Calculated properties

formula  case  functional  ¹⁷O quadrupole coupling constant [MHz]  spin density integrated over the atom's Voronoi cell [electrons]
m-hafnium oxide  Zr(Hf)–Cuᵢ complex, charge +2, spin 1/2, about C1 symmetry, nucleus: O with 1 Cu at 1.90 Å and 3 Hf at 2.14 to 2.20 Å, 1.9 Å from the atom with the most spin, the higher in isotropic coupling's size of 2 such  r2SCAN on HSE06 geometries  -3.54  0.104